First-principles data

We ran DFT (PBEsol) on B20 CoSi (P2_13) and found that its crystal density is 6.848 g cm⁻³, its mean nearest-neighbour (NN) spacing is 2.297 angstrom, its cell parameter a is 4.386 angstrom and its average of the 7 shortest interatomic distances from the Co site is 2.350 angstrom. In experiments on it, the density is 6.56 g/cm³ (300 K) and a = 4.447 Å (FeSi type (B20), X-ray diffraction).
When MgGe2TeO6 (Fm-3m) is calculated with DFT (r2SCAN), the crystal density is 5.542 g cm⁻³, the mean nearest-neighbour (NN) spacing is 2.076 angstrom, the cell parameter a is 7.782 angstrom and the average of the 12 shortest interatomic distances from the Ge site is 2.752 angstrom.
We ran DFT (PBEsol) on Sn3Sb4 (P6_3/m) (at 4.5 GPa) and found that its crystal density is 8.072 g cm⁻³, its mean nearest-neighbour (NN) spacing is 3.158 angstrom, its longest Sn bond length in the first coordination shell is 3.241 angstrom and its volumetric change is -11.62 %.
We ran DFT (PBE) on Mn3Cu3AsP2 (P-62m) (remark: not the ground state) and found that its crystal density is 6.848 g cm⁻³, its mean nearest-neighbour (NN) spacing is 2.382 angstrom, its cell parameter a is 6.247 angstrom, its unit-cell parameter c is 3.532 angstrom and its average of the 12 shortest interatomic distances from the Cu site is 2.679 angstrom.
When tau-AlMn is calculated with DFT (PBE), the crystal density is 5.145 g cm⁻³, the mean nearest-neighbour (NN) spacing is 2.615 angstrom, the cell parameter a is 2.749 angstrom, the unit-cell parameter c is 3.498 angstrom and the average of the 8 shortest interatomic distances from the Al site is 2.615 angstrom. Experiment gives it a = 2.77, c = 3.54 Å (τ, tetragonally distorted CsCl type). Experiment gives AlMn (τ (L1_0), P4/mmm) a density of 5.2 g/cm³.
We ran DFT (PBEsol) on HfN (F-43m) ((110)-plane biaxial strain: +2%) and found that its crystal density is 10.76 g cm⁻³, its mean nearest-neighbour (NN) spacing is 2.122 angstrom, its smallest first-neighbour distance of nitrogen is 2.122 angstrom, its longest N bond length in the first coordination shell is 2.137 angstrom and its out-of-plane strain ε⊥ for the (110) orientation is -1.635 %. Measurements on unstrained HfN (Fm-3m) find a density of 14 g/cm³ (theoretical density).
We ran DFT (PBEsol) on Ca3MgO4 (P4/mmm) and found that its crystal density is 3.419 g cm⁻³, its mean nearest-neighbour (NN) spacing is 2.233 angstrom, its cell parameter a is 3.308 angstrom, its unit-cell parameter c is 9.259 angstrom and its average of the 6 shortest interatomic distances from the Mg site is 2.283 angstrom.
When LaScH6 (R-3m) is calculated with DFT (PBE), the crystal density is 4.456 g cm⁻³, the mean nearest-neighbour (NN) spacing is 2.128 angstrom, the cell parameter a is 3.670 angstrom, the unit-cell parameter c is 18.21 angstrom and the average of the 8 shortest interatomic distances from the Sc site is 2.150 angstrom.
We ran DFT (PBEsol) on ScNi2Se3F (P-6m2) and found that its crystal density is 6.542 g cm⁻³, its mean nearest-neighbour (NN) spacing is 2.359 angstrom, its cell parameter a is 3.658 angstrom, its unit-cell parameter c is 9.162 angstrom and its average of the 6 shortest interatomic distances from the Ni site is 2.463 angstrom.
We ran DFT (PBE) on CaCoOS (Pmmm) and found that its crystal density is 3.654 g cm⁻³, its mean nearest-neighbour (NN) spacing is 2.193 angstrom, its cell parameter a is 3.784 angstrom, its unit cell dimension b is 3.865 angstrom, its unit-cell parameter c is 4.570 angstrom and its average of the 4 shortest interatomic distances from the Co site is 2.089 angstrom.
When Ta2Si6CGe7 (P3m1) is calculated with DFT (PBEsol), the crystal density is 5.409 g cm⁻³, the mean nearest-neighbour (NN) spacing is 2.310 angstrom, the cell parameter a is 3.714 angstrom, the unit-cell parameter c is 27.01 angstrom and the average of the 4 shortest interatomic distances from the Ta site is 2.537 angstrom.
When In4CN3 (Pm-3m) is calculated with DFT (PBEsol), the crystal density is 8.321 g cm⁻³, the mean nearest-neighbour (NN) spacing is 2.339 angstrom, the cell parameter a is 4.679 angstrom and the average of the 6 shortest interatomic distances from the In site is 2.339 angstrom.